Formula & Case & Method & Remark & Result \\
\hline
AlI3_ad on the NiAl(110) facet terminated by both Al and Ni and already bearing Cl adatoms at an areal density of 7.5 nm⁻² & periodic surface cell of 0.94 square nanometres & r2SCAN+rVV10//rev-vdW-DF2 & the same calculation in rev-vdW-DF2 missed its lab check on clean surfaces; it may split as it lands & energy of adsorption (negative = exothermic) -1.35 eV \\
SiMe4 adsorbed on fluorinated anatase TiO2(101), with 5.2 terminal F and 5.2 bridging F per nm² & undissociated, 0.86 molecules/nm² & RPBE-D3//r2SCAN+rVV10 & not checked against measurements & adsorption energy, defined as E(adsorbate/surface) − E(surface) − E(free adsorbate) -0.38 eV \\
Zn(C2H5)2 adsorbed on I-precovered Mo(110) with 5.3 I atoms per nm² & periodic surface cell of 1.12 square nanometres & r2SCAN+rVV10//rev-vdW-DF2 & the same calculation in rev-vdW-DF2 missed its lab check on clean surfaces & energy of adsorption (negative = exothermic) -1.19 eV \\
SiH4 adsorbed on Si-terminated NbSi2(10-12) precovered with 7.8 CH3O per nm² & 1.53 nm² cell & optB88-vdW//rev-vdW-DF2 & the same calculation in rev-vdW-DF2 missed its lab check on clean surfaces; the surface itself rearranges; an adsorbed state may be short-lived; it may split as it lands & energy of adsorption (negative = exothermic) -0.26 eV \\
atomic I adsorbed on Ni/Si-terminated NiSi(111) precovered with 1.3 iPr-amd per nm² & 1.54 nm² cell, iPr-amd: N,N'-diisopropylacetamidinate & RPBE//rev-vdW-DF2 & the same calculation in rev-vdW-DF2 missed its lab check on clean surfaces; the layer rearranges into a higher form than its reference, and a lower one may exist & energy of adsorption (negative = exothermic) -1.71 eV \\
acetylacetone (enol) adsorbed on bare 4H-SiC(11-20) & undissociated, 0.93 molecules/nm² & rev-vdW-DF2//r2SCAN+rVV10 & the same calculation in r2SCAN+rVV10 missed its lab check; at best metastable, as a reacted form is lower in r2SCAN+rVV10 & adsorption energy, defined as E(adsorbate/surface) − E(surface) − E(free adsorbate) -3.64 eV \\
SiH3N(CH3)2/Mo3Si(110) (Si termination, PF3 precoverage 3.7 nm⁻²) & periodic surface cell of 1.35 square nanometres & rev-vdW-DF2 & this method missed its lab check on clean surfaces; the layer rearranges into a higher form than its reference, and a lower one may exist & energy of adsorption (negative = exothermic) -1.41 eV; ΔΔE_ads vs. clean surface (positive = weaker binding) 0.85 eV \\
CH3N(CH3)CHCH2 adsorbed on Al-terminated Ni2Al3(10-11) & - & optB88-vdW//rev-vdW-DF2 & the same calculation in rev-vdW-DF2 missed its lab check & energy of adsorption (negative = exothermic) -2.30 eV; formation energy taking CH4(g), NH3(g) and H2(g) as reference states 2.07 eV \\